Computed values

formula & symmetry & case & theory & remark & result \\
\hline
unimolecular decomposition of Zr(O)H(g) to ZrO(g) and H(g) & - & - & B2GP-PLYP-D3(BJ)//ωB97X-D3(BJ) & not checked against measurements; a ground state's spin is unsure & bond dissociation energy at 0 K 2.70 eV \\
F_O in amorphous Ga-Zn oxide (Ga:Zn = 2:1) & - & O site, first coordination shell in the undefected structure: 2 Ga (1.83, 1.94 Å) + 1 Zn (2.09 Å) & r2SCAN meta-GGA & a learned potential made the glass; not checked against measurements; one site in one model & O-vacancy filling reaction energy vs. ½F$_{2}$ (q$_{empty}$ = 0, q$_{filled}$ = +1, E$_{F}$ at CBM, favorable below zero) -4.41 eV; O-vacancy filling reaction energy vs. ½F$_{2}$ (q$_{empty}$ = +2, q$_{filled}$ = +1, E$_{F}$ at CBM, favorable below zero) -5.19 eV \\
gaseous IrO3 & - & - & PBE0-D3(BJ) & - & permanent electric dipole moment 0.65 D; energy of the highest occupied molecular orbital (HOMO) -8.50 eV; calculated ε$_{LUMO}$ − ε$_{HOMO}$ 3.46 eV; zero-point energy 20.7 kJ/mol; S⦵ at 298 K 309 J/(mol K) \\
the gas-phase protolysis WCl6 + CH3CH(CH3)OH → W(CH3CH(CH3)O)Cl5 + HCl & - & - & ωB97X-D3(BJ) & - & R_W–Cl (reacting bond in reactant 1) 2.27 Å; BO_Mayer(W–Cl) of the reacting bond in reactant 1 1.17; atomic charge of W in the first reactant from Hirshfeld population analysis 0.57 e; reacting H-O bond distance in reactant 2 0.96 Å; Mayer bond order (MBO) of the reactive H–O bond in the second reactant 0.98 \\
methylated a-SiO$_{2}$ (SiOCH model) with 2.8 Si-CH$_{3}$ and 1.4 OH per nm² & - & reaction OH* + tBuCOOH → O2CtBu* + H2O (tBuCOOH = pivalic acid), surface cell area 1.45 nm² & optB88-vdW//r²SCAN+rVV10 & not checked against measurements; one patch of a glass that a learned potential made; the slab may have a lower form & adsorbed-product state energy with respect to the isolated reactants -0.33 eV; reaction energy from the separated reactants to the separated products -0.19 eV; desorption energy of the gaseous by-product 0.14 eV \\
the gas-phase reaction Ru(C4H6)(CO)3 → Ru(C4H6)(CO)2 + CO & - & C4H6: butadiene & ωB97M-V//PBE0-D3(BJ) & this method missed its lab check & reaction enthalpy for bond cleavage at 298 K 159.5 kJ/mol; Gibbs energy change on reaction at 298 K and 1 bar 111 kJ/mol; Gibbs energy change on reaction at 500 K and 1 bar 77 kJ/mol; Gibbs energy change on reaction at 700 K and 1 bar 44 kJ/mol \\
the gas-phase ion-pair formation e⁻ + SiMe(SiH3) → Si(SiH3)⁺ + CH3⁻ + e⁻ & - & - & ωB97M-V//ωB97X-D3(BJ) & not checked against measurements & 0 K thermochemical limit for the reaction 10.56 eV \\
third TS of H$_{2}$F$_{3}$⁻-induced Si–N bond scission in aqueous Si(NH$_{2}$)$_{3}$-NHSiH$_{3}$ (a molecular model of silicon nitride) & - & 3 further explicit waters, etchant at 1 mol/L, associative path; at this point: Si-N breaks & ωB97M-V/SMD//B3LYP-D4 & - & Wiberg bond index of the Si–N bond to the leaving group 0.10; charge of the central Si in Knizia's intrinsic atomic orbital scheme 1.86 e; intrinsic atomic orbital (IAO) charge of the departing nitrogen -1.02 e \\
Si(111), with one H on each top Si atom & - & etch step (*Si)Si(OH)3 + HF(g) → *SiH + SiF(OH)3(g) (HF breaking the last Si-Si back bond), 1.15 nm² cell & transition-state theory on HSE06-D3(BJ)//r²SCAN+rVV10 with a CCSD(T) cluster correction & r2SCAN+rVV10 missed its lab check on barriers & log10 of the forward rate per vacant site (s⁻¹) from the gas at a reactant partial pressure of 1 Torr and 25 °C -21.0; log10 of the forward rate per vacant site (s⁻¹) from the gas at a reactant partial pressure of 1 Torr and 250 °C -11.2; log10 of the forward rate per vacant site (s⁻¹) from the gas at a reactant partial pressure of 1 Torr and 600 °C -5.9; log10 of the rate constant in s⁻¹ for reaction from the adsorbed state at 25 °C -18.0; log10 of the rate constant in s⁻¹ for reaction from the adsorbed state at 250 °C -5.1; log10 of the rate constant in s⁻¹ for reaction from the adsorbed state at 600 °C 1.8 \\
monoclinic HfO2 & P21/c & Au on Hf's site, in its lowest form at each charge & HSEsol & not checked against measurements & relaxation volume ΔV$_{rel}$ of the +1 charge state, Fermi energy at the valence band edge -0.5 Å³; defect relaxation volume in charge state +1 at E$_{F}$ = E$_{CBM}$ 1.3 Å³; formation energy shift per percent of tensile biaxial (001) strain, q = +1, at E$_{F}$ = E$_{V}$ 97 meV/%; dE_f/dε (uniaxial stress ∥ [100], tensile ε > 0, q = +1, E$_{F}$ = E$_{VBM}$) 27 meV/% \\
ZrO$_{2}$ (polar orthorhombic Pca2₁) doped with Mg on 3.12% of the cation sublattice and charge-balanced by vacancies on 1.56% of O sites & - & Zr$_{31}$MgO$_{63}$ SQS supercell, one configuration, matched to the polar phase's (111) plane at +1% biaxial strain, own lowest-energy orientation & HSE06 on r²SCAN+rVV10 geometries & not checked against measurements & ΔE$_{HOMO}$ relative to the polar Pca2_1 film, aligned at the anions 0.00 eV; CBM position referenced to the CBM of the polar Pca21 film, using anion alignment 0.00 eV \\
HI on Al/Ni-terminated NiAl(110) with 10.7 preadsorbed O atoms/nm² & - & supercell area of 0.94 nm² & rev-vdW-DF2 & the surface itself rearranges; an adsorbed state may be short-lived & sum of net atomic Bader charges over the adsorbate 0.14 e; adsorption-induced work function change -0.41 eV; highest adsorbate normal-mode frequency (harmonic approximation) 2128 1/cm \\